Computed values

4H-SiC, pair made of a substitutional N impurity at the C site and a substitutional O impurity at the C site (NC–OC), 4H, charge state 0, S = 1/2, hexagonal and quasi-cubic C sites, approximately Cs symmetry by r2SCAN on HSE06 geometries (remark: this charge is never the stable one) -> total net spin on carbon atoms 0.16 electrons, total net spin on nitrogen atoms 0.08 electrons, total net spin on oxygen atoms 0.08 electrons, total net spin on silicon atoms 0.68 electrons